Computed values

* La$_4$PtSeTe$_2$ (P2/m, monoclinic): r2SCAN+rVV10 nearest-neighbour La–Pt distance 2.93 Å, nearest-neighbour La–Se distance 3.04 Å, nearest-neighbour La–Te distance 3.21 Å